First-principles data

| crystal | system | functional | remark | C_Q (e²qQ/h) of ¹⁷O [MHz] |
|---|---|---|---|---|
| low-density non-crystalline InGaZnO₄ (mass density 4.75 g/cm³) | O atom (bonded to 3 Zn at 1.85 to 1.91 Å), defect-free quenched configuration #7 | r²SCAN with semicore states | such values missed their lab check; a learned potential made the glass | 4.16 |